Calculated properties

| Crystal | Case | Method | Remark | Result |
|---|---|---|---|---|
| heavily doped AlAs (F-43m) with 1.56% substitution of As by S ([S] = 3.4×10²⁰ cm⁻³) | periodic array of neutral dopants, at the undoped r2SCAN lattice, no spin-orbit coupling | LAK on r²SCAN geometries | the same calculation in HSE06 missed its lab check | Fermi level above the valence band edge 2.353 eV; optical effective mass of the electrons 0.406 m_e; unscreened plasma energy 1.08 eV |
| Te-doped InN (P63mc, 2.78% of N sites substituted, 8.9×10²⁰ cm⁻³) | periodic array of neutral dopants, at the undoped r2SCAN lattice, no spin-orbit coupling | HSE06 on r²SCAN geometries | this method missed its lab check | Fermi level above the valence band edge 2.136 eV; rise of the absorption edge 1.646 eV; optical effective mass of the electrons 0.381 m_e; unscreened plasma energy 1.80 eV |
| Te-doped GaP (F-43m, 6.25% of P sites substituted, 1.5×10²¹ cm⁻³) | periodic array of neutral dopants, at the undoped r2SCAN lattice, no spin-orbit coupling | TASK on r²SCAN geometries | the same calculation in HSE06 missed its lab check; the sampled k-points may miss some valleys | Fermi level above the valence band edge 2.620 eV; optical effective mass of the electrons 0.389 m_e; unscreened plasma energy 2.34 eV |
| In_Mg-doped MgZnO2 (Pmc2_1, 3.12% of Mg sites, 6.6×10^20 cm^-3) | ordered alloy, periodic array of neutral dopants, at the undoped r2SCAN lattice, no spin-orbit coupling | TASK on r²SCAN geometries | the same calculation in HSE06 missed its lab check | Fermi level above the valence band edge 4.086 eV; rise of the absorption edge 0.313 eV |
| GaAlAs2 (P-4m2) with a substitutional S concentration of 3.4×10²⁰/cm³ (1.56% of As lattice sites) | ordered alloy, periodic array of neutral dopants, at the undoped r2SCAN lattice, no spin-orbit coupling | TASK on r²SCAN geometries | the same calculation in HSE06 missed its lab check; the sampled k-points may miss some valleys | Fermi level above the valence band edge 2.306 eV; optical effective mass of the electrons 0.286 m_e; unscreened plasma energy 1.28 eV |
| In2O3 (Ia-3) with P on 3.12% of the In sites (9.5×10²⁰ cm⁻³) | periodic array of neutral dopants, site beside 6 O, at the undoped r2SCAN lattice, site symmetry 2, no spin-orbit coupling | TASK on r²SCAN geometries | the same calculation in HSE06 missed its lab check | Fermi level above the valence band edge 4.098 eV; rise of the absorption edge 1.456 eV; optical effective mass of the electrons 0.469 m_e; unscreened plasma energy 2.37 eV |
| wz-CdSe (P6_3mc) with I substituting on 6.25% of the Se sites, 1.1×10²¹ cm⁻³ | periodic array of neutral dopants, at the undoped r2SCAN+rVV10 lattice, no spin-orbit coupling | LAK on r²SCAN geometries | the same calculation in HSE06 missed its lab check | Fermi level above the valence band edge 2.860 eV; rise of the absorption edge 1.472 eV; optical effective mass of the electrons 0.478 m_e; unscreened plasma energy 1.78 eV |
| wz-CdSe (P6_3mc) with Cl substituting on 6.25% of the Se sites, 1.1×10²¹ cm⁻³ | periodic array of neutral dopants, at the undoped r2SCAN+rVV10 lattice, no spin-orbit coupling | r2SCAN | the same calculation in HSE06 missed its lab check | Fermi level above the valence band edge 2.436 eV; rise of the absorption edge 1.374 eV; optical effective mass of the electrons 0.479 m_e; unscreened plasma energy 1.78 eV |
| MgZnO2 (Pmc21) with Ga on 3.12% of the Mg sites (6.6×10²⁰ cm⁻³) | ordered alloy, periodic array of neutral dopants, at the undoped r2SCAN lattice, no spin-orbit coupling | r2SCAN | the same calculation in HSE06 missed its lab check | Fermi level above the valence band edge 3.317 eV; rise of the absorption edge 0.667 eV; optical effective mass of the electrons 0.441 m_e; unscreened plasma energy 1.44 eV |
| 2H-CdS (P6₃mc) with Ga substituting for 1.39% of the Cd, 2.8×10²⁰ cm⁻³ | periodic array of neutral dopants, at the undoped r2SCAN+rVV10 lattice, no spin-orbit coupling | TASK on r²SCAN geometries | the same calculation in HSE06 missed its lab check | Fermi level above the valence band edge 3.297 eV; rise of the absorption edge 0.587 eV; optical effective mass of the electrons 0.343 m_e; unscreened plasma energy 1.06 eV |
| diamond (Fd-3m) with As_C defects at a concentration of 5.5×10²¹ cm⁻³ (site fraction 3.12%) | periodic array of neutral dopants, at the undoped r2SCAN lattice, no spin-orbit coupling | LAK on r²SCAN geometries | the same calculation in HSE06 missed its lab check; the Fermi level is uncertain | Fermi level above the valence band edge 4.952 eV |
| AlAs (F-43m) with Si on 3.12% of the Al sites (6.8×10²⁰ cm⁻³) | periodic array of neutral dopants, at the undoped r2SCAN lattice, no spin-orbit coupling | TASK on r²SCAN geometries | the same calculation in HSE06 missed its lab check | Fermi level above the valence band edge 2.690 eV; optical effective mass of the electrons 0.445 m_e; unscreened plasma energy 1.45 eV |
| bromine-doped cubic ZnS (space group F-43m), 3.12% S-site substitution, 8.0×10²⁰ cm⁻³ | periodic array of neutral dopants, at the undoped r2SCAN lattice, no spin-orbit coupling | LAK on r²SCAN geometries | the same calculation in HSE06 missed its lab check; the Fermi level is uncertain; the sampled k-points may miss some valleys | Fermi level above the valence band edge 4.097 eV; rise of the absorption edge 1.023 eV |
| Hf_Mg-doped MgZnO2 (Pmc2_1, 3.12% of Mg sites, 6.6×10^20 cm^-3) | ordered alloy, periodic array of neutral dopants, at the undoped r2SCAN lattice, no spin-orbit coupling | r2SCAN | the same calculation in HSE06 missed its lab check; the Fermi level is uncertain | Fermi level above the valence band edge 3.674 eV; rise of the absorption edge 1.028 eV |
| ZnO (P63mc) with As on 1.39% of the Zn sites (5.9×10²⁰ cm⁻³) | periodic array of neutral dopants, at the undoped r2SCAN lattice, site symmetry m, no spin-orbit coupling | r2SCAN | the same calculation in HSE06 missed its lab check; another form is close in energy, and other methods may prefer it | Fermi level above the valence band edge 2.134 eV; rise of the absorption edge 0.990 eV; optical effective mass of the electrons 0.419 m_e; unscreened plasma energy 1.39 eV |
| Pb-substituted In2O3 (Ia-3, 1.56% of In atoms replaced, dopant density 4.8×10²⁰ cm⁻³) | periodic array of neutral dopants, site beside 6 O, at the undoped r2SCAN lattice, site symmetry 2, no spin-orbit coupling | r2SCAN | the same calculation in HSE06 missed its lab check; another form is close in energy, and other methods may prefer it; the Fermi level is uncertain | Fermi level above the valence band edge 2.239 eV; rise of the absorption edge 0.601 eV |
| α-Ga2O3 (R-3c) with 1.04 % of the O atoms substituted by F, i.e. 6.5×10²⁰ F per cm³ | periodic array of neutral dopants, at the undoped r2SCAN lattice, no spin-orbit coupling | TASK on r²SCAN geometries | the same calculation in HSE06 missed its lab check | Fermi level above the valence band edge 5.351 eV; optical effective mass of the electrons 0.387 m_e; unscreened plasma energy 1.52 eV |
| W_Zn-doped Zn2SnO4 (P4122) at 6.25% site fraction, 1.5×10²¹ W/cm³ | periodic array of neutral dopants, site beside 6 O, at the undoped r2SCAN lattice, site symmetry 2, no spin-orbit coupling | r2SCAN | the same calculation in HSE06 missed its lab check | Fermi level above the valence band edge 3.426 eV; rise of the absorption edge 1.404 eV; optical effective mass of the electrons 0.492 m_e; unscreened plasma energy 2.08 eV |
| heavily doped InP (F-43m) with 3.12% substitution of In by Hf ([Hf] = 6.1×10²⁰ cm⁻³) | periodic array of neutral dopants, at the undoped r2SCAN+rVV10 lattice, no spin-orbit coupling | r2SCAN | the same calculation in HSE06 missed its lab check; dopant states pin the Fermi level, so the carrier count is an estimate | Fermi level above the valence band edge 1.700 eV; rise of the absorption edge 0.660 eV |
| tantalum-doped cubic SrTiO3 (space group Pm-3m), 3.7% Ti-site substitution, 6.2×10²⁰ cm⁻³ | periodic array of neutral dopants, at the undoped r2SCAN lattice, no spin-orbit coupling | r2SCAN | the same calculation in HSE06 missed its lab check; forms that distort the whole host were lower | Fermi level above the valence band edge 2.467 eV; optical effective mass of the electrons 0.710 m_e; unscreened plasma energy 1.10 eV |